gaseous CdF2, name: cadmium difluoride; ωB97X-D3(BJ); r(Cd-F) (center to ligand) 1.928 Å; F-Cd-F bond angle 180 °